- RuF adsorbed on B-precovered Ru(0001) with 23.6 B atoms per nm², slab cell with a surface area of 1.02 nm²: rev-vdW-DF2 (remark: the layer has a lower arrangement that the search missed; the search may have missed a lower arrangement of the layer) nearest surface B distance from adsorbate Ru 2.06 Å, nearest-neighbor distance from adsorbate Ru to surface Ru 2.62 Å, nearest surface B distance from adsorbate F 1.42 Å, internal Ru-F bond length of the adsorbate 2.33 Å